First-principles data

compound; system; method; remark; result
amine-functionalized monoclinic HfO2(001) bearing 3.8 bridging NH2 and 3.8 bridging OH groups per square nanometer; "surface Hf atom (bonded to 5 O and N, and to As of the adsorbate; 1.3 Å below the adsorbate-free surface's top heavy atom) beside intact adsorbed AsH3, coverage 0.95 per nm²"; r2SCAN+rVV10; the surface is metastable, as it has a lower form; "smallest bond length d(Hf–O) 1.99 Å; largest bonded Hf–O distance 2.22 Å; bonded Hf–N distance 2.21 Å; Hf–As bond length to the adsorbate 3.16 Å"
clean C54-TiSi2(001) slab; "surface Ti atom (bonded to 8 Si, and to N of the adsorbate; 0.2 Å above the adsorbate-free surface's top heavy atom; one of 2 alike) beside intact adsorbed Hf(NEtMe)4, coverage 0.64 per nm²"; r2SCAN on r2SCAN+rVV10 geometries; "the thin slab distorts; the surface is metastable, as it has a lower form"; "initial-state Bader charge of Ti (no core hole) 1.40 e; Bader charge of Ti with the core hole (hole charge included) 0.99 e"